Calculated properties

We ran LDA on CdZnO2 (P3m1) (at 10 GPa) and found that its mean atomic volume is 13 Å^3/atom.
When ZrGeSiO$_{6}$ (P2, No. 3) (pressurized to 5 GPa) is calculated with PBE, the mean atomic volume is 18 Å^3/atom.
When SrLaAlO4 (I4mm) is calculated with r2SCAN+rVV10, the mean atomic volume is 13 Å^3/atom.
When W$_{3}$Ag (P2/m, No. 10) is calculated with LDA, the ΔH$_{f}$ is 0.4 eV/atom.
We ran CHGNet 0.3.0 (machine-learned potential) on MnFe$_{2}$Ni (P4/mmm, No. 123) (uniaxial strain ε = -1% along [001]) and found that its mean atomic volume is 11 Å^3/atom.
When Ta$_{2}$CrN$_{3}$ (P$\bar{6}$m2, No. 187) (pressurized to 4 GPa) is calculated with SevenNet-l3i5 (machine-learned potential), the mean atomic volume is 10 Å^3/atom.
We ran PET-OMat-S (machine-learned potential) on SrRu$_{2}$SnO$_{6}$ (P4/mmm, No. 123) (pressurized to 8 GPa) and found that its mean atomic volume is 12 Å^3/atom.
When LiCd$_{2}$Al$_{2}$ (P4/nmm, No. 129) (at the lattice parameters of LiZn$_{2}$Al$_{2}$) is calculated with PBEsol, the average distance from each atom to its closest neighbor is 2.590 Å and the avg. 1NN shell distance (Cd site) is 2.693 Å.